HSE06 run on Ta5Nb2MoC8 (C2/m), Zr substituting for Nb, 1 in 4 (remark: doubtful: it includes the strain energy of another functional's geometry) finished: substitution energy E_sub = -0.80 eV
PBEsol run on Ag2CdSiSe3Te (Cm), Hg substituting for Cd, 1 in 4 finished: substitution energy E_sub = 0.62 eV